With r2SCAN ΔSCF, we obtain for an In atom (neighbours O at 2.02, 2.10, 2.18 and 2.23 Å; H at 1.88 Å; nearest metal In at 3.24 Å; 1.88 Å from the defect) at an O vacancy holding two H (charge 0; as two H on metals; the missing O was bonded to 4 In; nearest metals In at 2.1 Å, In at 2.3 Å, In at 2.3 Å, In at 2.5 Å and Zn at 3.5 Å) in low-density amorphous InGaZnO4 (5.53 g/cm³) (remark: not checked against measurements; a learned potential made the glass; the structure isn't a minimum in HSE06) an In 3d chemical shift in binding energy, referenced to the average of all In sites in the defect-free film of 0.19 eV.